compound & space group & theory & result \\
\hline
AgAl$_5$ & Pmmm & DFT (PBEsol) & density of electronic states g(E) within roughly 0.2 eV on either side of the Fermi level 0.358 states/eV per atom \\
YInN$_2$ & I4$_1$/amd & PET-OMAD-S (machine-learned potential) & E$_{form}$ -0.85 eV/atom \\